LiZnAs (space group P63mc), gap: HSE06, wavelength: 1550, thickness: 500 / an independent-particle absorption spectrum (r2SCAN, shifted to HSE06's gap) / theoretical optical absorption edge minus bandgap 0.07 eV / n at 1550 nm 3.38 / 1550 nm birefringence 0.145
LiGeSbTe3 (space group Cc), gap: own, wavelength: 589, thickness: 500 / r2SCAN+rVV10 / theoretical optical absorption edge minus bandgap 0.03 eV / theoretical Kane energy at the minimum direct band gap 3.88 eV / n at 589 nm 4.03 / 589 nm birefringence 1.157
Sc2O2S (space group P6_3/mmc, No. 194), gap: HSE06, wavelength: 589, thickness: 500 / an independent-particle absorption spectrum (r2SCAN, shifted to HSE06's gap) / theoretical optical absorption edge minus bandgap 0.63 eV / difference in optical absorption threshold between polarizations 0.48 eV / α at λ = 589 nm 0.00 per μm / photovoltaic efficiency limit for an absorber thickness of 500 nm 0.2 % / νd 19.5
NiK2P2 (space group Cmcm, No. 63), gap: HSE06, wavelength: 589, thickness: 500 / an independent-particle absorption spectrum (r2SCAN+rVV10, shifted to HSE06's gap) / theoretical optical absorption edge minus bandgap 0.28 eV / difference in optical absorption threshold between polarizations 0.20 eV / α at λ = 589 nm 1.51 per μm / photovoltaic efficiency limit for an absorber thickness of 500 nm 18.9 %
γ-InSe (space group R3m, No. 160), gap: HSE06, wavelength: 589, thickness: 500 / an independent-particle absorption spectrum (r2SCAN+rVV10, shifted to HSE06's gap) / theoretical optical absorption edge minus bandgap 0.09 eV / difference in optical absorption threshold between polarizations 1.20 eV / α at λ = 589 nm 2.62 per μm / photovoltaic efficiency limit for an absorber thickness of 500 nm 27.6 % / n at 589 nm 3.00 / 589 nm birefringence 0.102
Sn2Sr3GeTe6 (space group Pm, No. 6), gap: HSE06, wavelength: 589, thickness: 500 / an independent-particle absorption spectrum (r2SCAN, shifted to HSE06's gap) / theoretical optical absorption edge minus bandgap 0.01 eV / difference in optical absorption threshold between polarizations 0.26 eV / α at λ = 589 nm 41.45 per μm / photovoltaic efficiency limit for an absorber thickness of 500 nm 32.4 % / n at 589 nm 4.46 / 589 nm birefringence 0.626
Cu2Ga3Se4Br3 (space group Pm), gap: HSE06, wavelength: 589, thickness: 500 / an independent-particle absorption spectrum (r2SCAN+D4, shifted to HSE06's gap) / theoretical optical absorption edge minus bandgap 0.15 eV / difference in optical absorption threshold between polarizations 0.68 eV / α at λ = 589 nm 1.34 per μm / photovoltaic efficiency limit for an absorber thickness of 500 nm 21.4 % / n at 589 nm 2.45 / 589 nm birefringence 0.266
Li3S2 (space group P2_1/c, No. 14), gap: HSE06, wavelength: 330, thickness: 500 / an independent-particle absorption spectrum (r2SCAN, shifted to HSE06's gap) / theoretical optical absorption edge minus bandgap 0.67 eV / n at 330 nm 2.33 / 330 nm birefringence 0.290